DFT results

orthorhombic ZnP (space group Pbca, No. 61) by the study of doping limits (r²SCAN, against HSE06's band edges) -> n-type doping limit below the conduction-band bottom 0.38 eV, p-type doping limit above the valence-band top -0.67 eV, lower doping limit -0.67 eV
Ca3Ir4Ge4 (space group I-43m), (111) surface by DFT (PBEsol) -> surface energy 1.46 J/m2
cubic RhBe (210) (space group Pm-3m, No. 221) by DFT (r2SCAN) -> surface energy 2.54 J/m2
hexagonal NaPd3B (0001) (space group P6/mmm, No. 191) by RPBE -> adsorption energy of H by RPBE -0.40 eV
hexagonal Zr2PbC (space group P63/mmc, No. 194) by DFT (PBEsol) -> density 9.18 g/cm³, energy above competing phases -48 meV/atom, states at Fermi level 0.44 per eV per atom; vs experiment: density 9.2 g/cm³ (M2AX (211 MAX phase), theoretical density from lattice parameters)
tetragonal SrCuF4 (space group I4/mcm, No. 140) by hybrid DFT (HSE06) -> theoretical band gap 5.56 eV
triclinic Ca7BiZr8(BO3)16 (space group P-1, No. 2) by PBE0 (remark: the magnetic order is undecided) -> largest atomic moment 0.21 μB, magnetisation 0.01 T
orthorhombic Fe3Co5 (space group Cmmm, No. 65) by DFT (r2SCAN) -> largest atomic moment 3.05 μB, magnetisation 2.36 T, size of the spin polarisation at Fermi level 58 %, lead of parallel spins over the best other order 137 meV per magnetic atom